First-principles data

compound, space group, case, functional, remark, defect formation enthalpy ΔHf [eV]
Ni2CsF6, I4_1/amd, "neutral fluorine monovacancy, 36-atom cell, from the pure elements", PBEsol, -, 2.98
ordered Cd0.25Hg0.125Zn0.625S, P1, "neutral zinc monovacancy (site 1 of 5), 32-atom cell, from the pure elements", r2SCAN, -, 4.48
Bi3GaHf2, P-4m2, "neutral bismuth monovacancy (5-fold site), 24-atom cell, from the pure elements", r²SCAN+D3(BJ)-ATM, -, 2.58
AuIr2Ti2, P4/mbm, "neutral antisite gold on the iridium sublattice, 30-atom cell, from the pure elements", PBEsol, -, 0.66
Al6GaP2As5, R3m, "neutral arsenic monovacancy (site 1 of 5), 42-atom cell, from the pure elements", HSE06, doubtful: it includes the strain energy of another functional's geometry, 3.97
TlKTeSe4, Cm, "neutral antisite tellurium on the selenium sublattice (site 2 of 2), 28-atom cell, from the pure elements", PBEsol, -, 0.22
La2CuGa4Al3, P-4m2, "neutral La vacancy, 30-atom cell, from the pure elements", N12, doubtful: it includes the strain energy of another functional's geometry, 4.71
HfSc2Mg, P4/mmm, "neutral antisite magnesium on the scandium sublattice, 48-atom cell, from the pure elements", r2SCAN, -, 0.10
Ni4YAs2, P4_2/mnm, "neutral yttrium monovacancy, 28-atom cell, from the pure elements", r2SCAN, -, 3.62
U2N2Te, P-3m1, "neutral uranium monovacancy, 30-atom cell, from the pure elements", HSE06, doubtful: it includes the strain energy of another functional's geometry, 4.03
Ta2NbTi2C5, R-3m, "neutral tantalum monovacancy, 40-atom cell, from the pure elements", mBEEF, doubtful: it includes the strain energy of another functional's geometry, 5.38
Hf2NbC3, I4/mmm, "neutral Nb-on-Hf antisite, 30-atom cell, from the pure elements", PBEsol, -, 0.77